Calculated properties

When Ti₂Nb₂C₃ (C2/m) is calculated with r2SCAN, the rms displacement along one axis at 298 K (Ti) is 0.053 Å, the rms displacement along one axis at 298 K (Nb) is 0.051 Å and the rms displacement along one axis at 298 K (C) is 0.060 Å.